formula, symmetry, case, method, result
trigonal Sn3Ge12Si, #156, "neutral F in an interstitial position (F_i), supercell size: 48 atoms", vdW-DF-cx, calculated energy gap between occupied and unoccupied states 0.000 eV
GaAl3As4, Cm, "neutral Al-on-As antisite (site 1 of 8), 32-atom cell", DSH, calculated energy gap between occupied and unoccupied states 0.000 eV
monoclinic Al13Ge2P10Sb5, #5, large pair separation, DFT-LDA, calculated energy gap between occupied and unoccupied states 0.214 eV
monoclinic hafnium tin sulfide HfSn3S8, #6, "neutral Sn monovacancy (V_Sn) (site 1 of 3), supercell size: 24 atoms", HSE06+D3(BJ), calculated energy gap between occupied and unoccupied states 0.190 eV; net μ_spin per cell 0.000 μ_B; max. atomic spin moment m_s 0.000 μ_B